Hg2CdMg3S6 (space group #12) was studied in HSE06 (remark: doubtful: it includes the strain energy of another functional's geometry), where its mixing energy relative to MgHgS2 and MgCdS2 in the R-3m structure equals -1.553 meV/atom.